Simulation summary

r2SCAN+rVV10 predicts that C4H4Br2O2 (Pbca) has a distance to the next valence band of 0.00 eV.

r²SCAN gives HfFeRuSi (F-43m) a distance to the next valence band of 0.00 eV.

r²SCAN predicts that Ba₂Al₂O₅ (Imma) has a distance to the next valence band of 0.03 eV.

r2SCAN+rVV10 gives C₄H₆CuN₃ (I-42d) a distance to the next valence band of 0.00 eV.

r2SCAN+rVV10 predicts that Rb₄KTl₃Cl₈ (R-3m) has a distance to the next valence band of 0.00 eV.

r2SCAN+rVV10 gives RbSrBr₂Cl (Cmcm) a distance to the next valence band of 0.04 eV.

r²SCAN predicts that Ba₄La₂Ti₃Nb₂O₁₈ (R-3m) has a distance to the next valence band of 0.00 eV.

r2SCAN+rVV10 predicts that BaAu2Br8 (I422) has a distance to the next valence band of 0.00 eV.